Calculated properties

At the rVV10 level, Si2SSe3 (C2/m) (C2/m order with 50% unlike pairs) shows a formation enthalpy of -0.43 eV atom⁻¹.